Computed values

| crystal | symmetry | method | K_0 [GPa] | expt. |
|---|---|---|---|---|
| CaTiSiO5 | C2/c | PET-OMAD, Reuss's bound at 300 K, on a structure that the potential relaxed and DFT didn't | 115 | bulk modulus 131.4 GPa (titanite A2/a, isothermal, high-pressure A2/a phase, fit to data above 3.6 GPa, K' fixed at 4, high-pressure X-ray diffraction) |
| hexagonal close-packed Zn | - | HSE06+D3, Reuss's bound, as under hydrostatic pressure | 72 | bulk modulus 58 GPa |
| hausmannite (Mn3O4) | - | B3LYP | 129 | bulk modulus 137.4 GPa |
| Li2B4O7 | I41cd | HSE | 42 | - |